DFT results

When the (0 0 1) surface of Ta2Ce3N6 (I4/mmm, No. 139) is calculated with r2SCAN, the specific surface energy is 1.4 J/m^2.
When the (102) surface of MgCd3Se4 (I-42m) is calculated with r2SCAN+rVV10, the specific surface energy is 0.5 J/m^2.
We ran r2SCAN on the (1 1 0) surface of Cr6O11 (P-1, No. 2) and found that its specific surface energy is 1.3 J/m^2.
We ran r2SCAN on the (11-1) surface of BaSrCoN2 (C2/m) and found that its specific surface energy is 0.4 J/m^2.
When the (001) surface of Ag2CdSiS4 (I-42m) is calculated with r2SCAN, the specific surface energy is 0.3 J/m^2.
When the (0001) surface of Ca2PBr (R-3m, No. 166) is calculated with r2SCAN+rVV10, the specific surface energy is 0.5 J/m^2.
We ran r2SCAN on the (100) surface of Cd5Al2Te8 (I-4m2) and found that its specific surface energy is 0.3 J/m^2.
When the (001) surface of LaCuTe2 (P21/c) is calculated with r2SCAN, the specific surface energy is 0.4 J/m^2.
When the (11-28) surface of BaGaGe (P63/mmc) is calculated with r2SCAN, the specific surface energy is 0.6 J/m^2.
When the (0 1 0) surface of CdCu2SiSeS3 (Cm, No. 8) is calculated with r2SCAN, the specific surface energy is 0.6 J/m^2.
When the (211) surface of V3Te (Pm-3n) is calculated with r2SCAN, the specific surface energy is 1.8 J/m^2.
We ran r2SCAN on the (0 1 0) surface of MgLaSrSbO6 (Pc, No. 7) and found that its specific surface energy is 1.4 J/m^2.